First-principles data

formula & space group & case & method & remark & result \\
\hline
RuIr & R-3m & at the lattice parameters of RuNi & LDA & - & DOS near E$_F$ (about ±0.2 eV) 0.711 states/eV per atom; average v$_F$ 8.636 10⁵ m/s \\
TiSb2 & I4/mcm & +1.5% biaxial strain in the (001) plane & WC & doubtful & DOS near E$_F$ (about ±0.2 eV) 0.290 states/eV per atom \\
rock-salt LaS & Fm-3m & -2.4% biaxial strain in the (001) plane, other dimensions held & PBE & - & DOS near E$_F$ (about ±0.2 eV) 0.550 states/eV per atom; average v$_F$ 7.089 10⁵ m/s; direction-averaged ω$_p$ 5.896 eV; in-plane Drude plasma frequency 5.973 eV; ħω_p,c 5.739 eV; orientationally averaged ρλ figure of merit 11.02 10⁻¹⁶ Ω m² \\
NaCl-type SnAs & - & - & PBE+rVV10L & - & DOS near E$_F$ (about ±0.2 eV) 0.330 states/eV per atom; average v$_F$ 14.47 10⁵ m/s; direction-averaged ω$_p$ 8.705 eV; orientationally averaged ρλ figure of merit 9.478 10⁻¹⁶ Ω m² \\
Ti$_2$HfC$_3$ & I4/mmm & - & r2SCAN & - & DOS near E$_F$ (about ±0.2 eV) 0.121 states/eV per atom \\
YC$_6$ & Pm-3m & at the lattice parameters of YB$_6$ & TPSS & - & DOS near E$_F$ (about ±0.2 eV) 0.302 states/eV per atom \\
diamond-cubic Ge & Fd-3m & ε$_{biax}$ = +0.75% in the (001) plane & PBEsol & doubtful & DOS near E$_F$ (about ±0.2 eV) 0.021 states/eV per atom \\
NiMo & Pm-3m & - & optB88-vdW & - & DOS near E$_F$ (about ±0.2 eV) 1.581 states/eV per atom \\
TiTaSi$_2$ & P4/mmm & at the lattice parameters of TiTaAl$_2$ & PBE & - & DOS near E$_F$ (about ±0.2 eV) 0.651 states/eV per atom \\
Ge2SiC & P-4m2 & -1% uniaxial strain along [001] & PBEsol & - & DOS near E$_F$ (about ±0.2 eV) 0.065 states/eV per atom; arithmetic mean of the Voigt and Reuss shear moduli 75.01 GPa; aggregate Young's modulus Y (VRH) 184.4 GPa; C$_{11}$ 202.0 GPa; C$_{12}$ 56.57 GPa; C$_{13}$ 75.19 GPa \\
ordered Hf$_{0.5}$Zr$_{0.5}$NbN$_2$ & I-4m2 & - & PBEsol & - & DOS near E$_F$ (about ±0.2 eV) 0.416 states/eV per atom; arithmetic mean of the Voigt and Reuss shear moduli 144.3 GPa; aggregate Young's modulus Y (VRH) 373.6 GPa; C$_{11}$ 657.9 GPa; C$_{12}$ 124.3 GPa; C$_{13}$ 121.1 GPa \\
CaCu$_2$ & I4/mmm & - & r2SCAN & - & DOS near E$_F$ (about ±0.2 eV) 0.408 states/eV per atom; average v$_F$ 5.801 10⁵ m/s \\
211 MAX phase Ti$_2$AlC & - & - & LDA & - & DOS near E$_F$ (about ±0.2 eV) 0.333 states/eV per atom \\
antiperovskite La$_3$InN & - & - & LDA & - & DOS near E$_F$ (about ±0.2 eV) 0.529 states/eV per atom \\
fcc Ca & Fm-3m & - & r2SCAN & - & DOS near E$_F$ (about ±0.2 eV) 1.196 states/eV per atom; average v$_F$ 4.627 10⁵ m/s; direction-averaged ω$_p$ 4.645 eV; orientationally averaged ρλ figure of merit 12.69 10⁻¹⁶ Ω m² \\
ScAu$_2$Al & Fm-3m & - & PBEsol & - & DOS near E$_F$ (about ±0.2 eV) 0.446 states/eV per atom; average v$_F$ 7.033 10⁵ m/s; arithmetic mean of the Voigt and Reuss shear moduli 25.67 GPa; aggregate Young's modulus Y (VRH) 72.30 GPa; C$_{11}$ 151.2 GPa; C$_{12}$ 121.7 GPa \\